## amorphous In-Ga-Zn oxide (In:Ga:Zn = 1:4:1), Ga atom (bonded to 4 O; to 5 O without the defect; 2.34 Å from the defect) at interstitial H (charge -1; as a hydroxyl; nearest metals Ga at 2.3 Å, Ga at 2.5 Å, Ga at 2.5 Å, Ga at 2.6 Å and Ga at 2.7 Å)
HSE06 on r2SCAN geometries results
remark: such values missed their lab check; a learned potential made the glass; it may ionize in a larger cell; metals trap two of the electrons, and in HSE06 such forms are almost never as stable as charge +1
quadrupole coupling C_Q of ⁷¹Ga: -27.2 MHz

## AlN(0001), with three F for every four top Al atoms, surface Al atom (bonded to 3 N, and to O of the adsorbate; 1.8 Å below the adsorbate-free surface's top heavy atom; Al-N 1.86 to 1.88 Å, Al-adsorbate O 1.93 Å) beside intact adsorbed acetylacetone (enol), coverage 1.00 per nm²
r2SCAN on r2SCAN+rVV10 geometries results
remark: the slab has an unscreened polarization field; a bond of the surface opens
Bader charge of Al (ground state): 2.42 e
Bader charge of Al (with the core hole, counting its charge): 2.73 e

## lone Ir ad-atom on Mg(0001)
transition-state theory on RPBE results
remark: the same calculation in r2SCAN+rVV10 missed its lab check on barriers; the adatom is metastable, as it's lower once it enters or rearranges the surface; the prefactor is assumed, and may be tenfold off
rate per path of exchange with a surface atom (25 °C): 6.3e+10 s⁻¹
rate per path of exchange with a surface atom (100 °C): 2e+11 s⁻¹

## Tb-doped, O-deficient tetragonal Hf₀.₅Zr₀.₅O₂ (P42/nmc) with Tb on 18.8% of cation sites and compensating vacancies on 4.69% of O sites, fully relaxed Hf₁₃Zr₁₃Tb₆O₆₁ supercell, one special quasi-random structure
HSE06 on r2SCAN+rVV10 geometries results
remark: the same calculation in r2SCAN+rVV10 missed its lab check; the polar phase is strongly distorted; a more distorted form of the stress-free polar phase is lower; the tetragonal cell is distorted, and is tetragonal only on average; nearer to cubic than to tetragonal
energy relative to the polar Pca21 phase: -73.3 meV per formula unit

## HfZrO₄ in Pc, no. 7, La on the Hf site adjacent to La on the Zr site, polar orthorhombic phase, Hf and Zr in alternate (001) planes, charge 0, atom: O with 1 Hf at 2.06 Å, 1 Zr at 2.06 Å and 2 La at 2.42 to 2.43 Å, 2.4 Å from the defect
PBEsol ΔSCF on r2SCAN geometries results
remark: such values missed their lab check
core-level O 1s binding-energy shift (relative to the same site in the perfect crystal): -0.41 eV
core-level O 1s binding-energy shift (relative to the mean over O's sites in the perfect crystal): -0.18 eV

## amorphous In-Ga-Zn oxide (In:Ga:Zn = 4:1:1), O atom (neighbours Ga at 1.82 Å (which has 4 O), In at 2.10 Å (4 O), In at 2.14 Å (5 O); 2.39 Å from the defect) at an O vacancy (charge 0; the missing O was bonded to 2 In and 1 Ga; nearest metals Ga at 1.6 Å, In at 1.8 Å, In at 2.5 Å, In at 3.3 Å and In at 3.5 Å), 1 eV broadening, energy scale calibrated to ZnO's measured peak
LAK with a full core hole on r2SCAN geometries results
remark: such values missed their lab check; a learned potential made the glass
onset of the O K-edge absorption (where the cross-section reaches 0.25 Mb): 531.61 eV
centroid of the O K-edge absorption (over 528 to 548 eV): 538.44 eV
peak energy of the O K-edge absorption (1st of 3 peaks): 534.3 eV
peak energy of the O K-edge absorption (2nd of 3 peaks): 537.4 eV
peak energy of the O K-edge absorption (3rd of 3 peaks): 545.5 eV

## NbN in P6̄m2, no. 187, Ge hopping between interstitial positions
r2SCAN results
remark: not checked against measurements
migration barrier (within the (001) plane): 2.67 eV
upper bound on the migration barrier (in all three dimensions): 3.67 eV
solution energy at the highest saddle (against bulk Ge): 12.33 eV
energy of the true interstitial above the lowest form, where it takes a host atom's site: 1.78 eV
migration barrier as a true interstitial, never resting on a host atom's site: 1.77 eV

## SiH(CH₃)₃(a) → Si(CH₃)₃(a) + H(a) on the Ru(0001) surface with a preadsorbed chlorine density of 5.9 atoms/nm², surface cell area 1.02 nm²
harmonic transition-state theory on RPBE//rev-vdW-DF2 results
remark: any barrier to entering the layer is left out; may be too fast, as any rise to the separated fragments isn't counted
log10 of the reaction probability per collision from the gas (300 °C, if the layer doesn't block it): -14.9